First-principles data

An ordered monolayer of the alkyne C10H18 (R-C≡CH → RCC* + ½ H2, R = octyl) on bare Ta(110) was studied in optB88-vdW on rev-vdW-DF2 geometries (remark: not checked against measurements; a small difference, which magnifies errors), where its reaction energy per additional molecule as coverage goes from 3.72 to 4.35 nm⁻² (negative if favourable) equals -4.6 eV and its reaction energy per additional molecule as coverage goes from 4.35 to 5.21 nm⁻² (negative if favourable) equals -3.4 eV. An ordered monolayer of the sulfonic acid C4H10O3S (R-SO3H → RSO3* + ½ H2, R = butyl) on bare Rh(111) was studied in r²SCAN+rVV10 on rev-vdW-DF2 geometries (remark: not checked against measurements; a small difference, which magnifies errors), where its reaction energy per additional molecule as coverage goes from 3.22 to 4.02 nm⁻² (negative if favourable) equals -1.7 eV and its reaction energy per additional molecule as coverage goes from 4.02 to 4.60 nm⁻² (negative if favourable) equals -1.6 eV. An ordered monolayer of the alcohol C4H10O (R-OH → RO* + H*, R = butyl, H* on a surface anion) on bare AlN(10-10) was studied in BEEF-vdW on rev-vdW-DF2 geometries (remark: not checked against measurements; a small difference, which magnifies errors), where its reaction energy per additional molecule as coverage goes from 2.59 to 3.24 nm⁻² (negative if favourable) equals -4.0 eV and its reaction energy per additional molecule as coverage goes from 3.24 to 4.32 nm⁻² (negative if favourable) equals -2.7 eV. An ordered monolayer of the amine C6H7N (R-NH2 → RNH2*, R = phenyl) on bare Ni(111) substrate was studied in r²SCAN+rVV10 on rev-vdW-DF2 geometries (remark: not checked against measurements; a small difference, which magnifies errors), where its reaction energy per additional molecule as coverage goes from 3.21 to 3.85 nm⁻² (negative if favourable) equals -1.0 eV and its reaction energy per additional molecule as coverage goes from 3.85 to 4.81 nm⁻² (negative if favourable) equals 0.2 eV. Within r²SCAN+rVV10 on rev-vdW-DF2 geometries, an ordered monolayer of the alcohol C18H38O (R-OH → RO* + ½ H2, R = octadecyl) on bare Pt(111) substrate (remark: not checked against measurements; a small difference, which magnifies errors) is found to have a reaction energy per additional molecule as coverage goes from 3.75 to 4.28 nm⁻² (negative if favourable) of -0.4 eV and a reaction energy per additional molecule as coverage goes from 4.28 to 5.00 nm⁻² (negative if favourable) of -1.1 eV. Within optB88-vdW on rev-vdW-DF2 geometries, an ordered monolayer of the sulfonic acid C10H5F17O3S (R-SO3H → RSO3* + H*, R = 1H,1H,2H,2H-perfluorodecyl, H* on a surface anion) on bare rutile TiO2(110) (remark: not checked against measurements; sensitive to the slab's thickness; a small difference, which magnifies errors) is found to have a reaction energy per additional molecule as coverage goes from 2.09 to 2.61 nm⁻² (negative if favourable) of -3.3 eV and a reaction energy per additional molecule as coverage goes from 2.61 to 3.49 nm⁻² (negative if favourable) of -1.8 eV. Within optB88-vdW on rev-vdW-DF2 geometries, an ordered monolayer of the thiol C11H25NS (R-SH → RS* + H*, R = 11-aminoundecyl, H* on a surface anion) on pristine GaN(10-10) (remark: not checked against measurements; a small difference, which magnifies errors) is found to have a reaction energy per additional molecule as coverage goes from 2.43 to 3.04 nm⁻² (negative if favourable) of -4.5 eV and a reaction energy per additional molecule as coverage goes from 3.04 to 4.06 nm⁻² (negative if favourable) of -4.3 eV. Within rev-vdW-DF2, an ordered monolayer of the amine C6H7N (R-NH2 → RNH2*, R = phenyl) on bare θ-TaN(0001), ending in Ta (remark: not checked against measurements; the uncoated surface has a lower, rebuilt form; a small difference, which magnifies errors; at one density or more, a ring has leant over, and binds through its carbons) is found to have a reaction energy per additional molecule as coverage goes from 3.36 to 3.84 nm⁻² (negative if favourable) of 2.4 eV and a reaction energy per additional molecule as coverage goes from 3.84 to 4.48 nm⁻² (negative if favourable) of -1.7 eV. An ordered monolayer of the carboxylic acid C7HF5O2 (R-COOH → RCOO* + H*, R = pentafluorophenyl, H* on a surface anion) on HfO2(001) (monoclinic, clean surface) was studied in optB88-vdW on rev-vdW-DF2 geometries (remark: not checked against measurements; the surface may rebuild to a lower form; a small difference, which magnifies errors; at one density or more, includes a rearrangement of the surface), where its reaction energy per additional molecule as coverage goes from 2.53 to 3.79 nm⁻² (negative if favourable) equals -2.8 eV. Within optB88-vdW on rev-vdW-DF2 geometries, an ordered monolayer of the thiol C12H10S (R-SH → RS* + ½ H2, R = biphenyl-4-yl) on pristine NiAl(110) (remark: not checked against measurements; a small difference, which magnifies errors) is found to have a reaction energy per additional molecule as coverage goes from 3.46 to 4.33 nm⁻² (negative if favourable) of -2.4 eV.